Computed values

r2SCAN on HSE06 geometries predicts that substitutional Mn on the Zn site (Mn_Zn) in B4 zinc oxide (charge +1, spin 2, about Cs symmetry, nucleus: Zn with 4 O at 1.96 to 2.02 Å, 3.27 Å from the atom with the most spin, mean of 2 alike) (remark: the isotropic part lacks core polarization) has an isotropic ⁶⁷Zn hyperfine coupling a of 1.56 MHz and an axial ⁶⁷Zn hyperfine coupling b (A∥ = a + 2b) of 0.14 MHz.